First-principles data

compound	system	theory	θ_O-Cr-O [°]
gaseous CrO2HEt	name: ethylhydridodioxochromium	ωB97X-D3(BJ)	116